DFT (LDA) predicts that W3Mo in P2/m, no. 10 (+1.5% uniaxial strain along [100]) has an average DOS within approximately ±0.2 eV of the Fermi level of 0.496 states/eV per atom and a uniaxial stress (+ tensile, − compressive) of 5.276 GPa. vdW-DF-C09 predicts that Cd2AgIn in F-43m, no. 216 has an average DOS within approximately ±0.2 eV of the Fermi level of 0.353 states/eV per atom and an average band velocity magnitude at E_F of 13.07 10⁵ m/s. DFT (PBE) predicts that Mo2As2O in R-3m (+3% uniaxial strain along [0001], other dimensions held) has an average DOS within approximately ±0.2 eV of the Fermi level of 0.816 states/eV per atom. DFT (PBEsol) predicts that W3Re in Immm, no. 71 has an average DOS within approximately ±0.2 eV of the Fermi level of 0.639 states/eV per atom, an average band velocity magnitude at E_F of 6.264 10⁵ m/s, a G_Hill of 162.5 GPa, a VRH Young's modulus of 422.1 GPa, a ν_H of 0.299 and a polycrystalline longitudinal elastic wave velocity v_l of 5.351 km/s.